## Ac3Si2S8I (C2/c), Si on S's site, site 8f at 0.22 0.43 0.41, in the growth that favours it most
r²SCAN+rVV10 with HSE06 band edges results
remark: further charges may be stable
ΔHf (EF = E_VBM + Eg/2): 3.49 eV